Simulation summary

r2SCAN+rVV10 predicts that amorphous Al56Zr17La16Ti11 oxide (remark: a learned potential made the glass) has a density d of 4.38 g/cc.